formula  system  method  remark  mean partial charge from Bader analysis on the silicon attached to it before momentum transfer [e]
H/Si(100)-(2×1) (1 H per dimer atom) + HCl (5.1 nm⁻²)  recoil ejection of H from the surface, primary knock-on atom H, 1.55 Å deeper than the outermost atom, 1 H–Si bond to the slab, directed along the normal toward vacuum, 1.18 nm² cell, 0 K  r²SCAN  Bader's method divides the host's own bonds unreliably  1.98